First-principles data

r²SCAN run on CdInGa₃ [I4mm] finished: net magnetization = 0.00 Bohr magnetons per atom
HSE06+D3 run on Sr₅Pb₃TeBr₁₄ [Imm2] finished: net magnetization = 0.00 Bohr magnetons per atom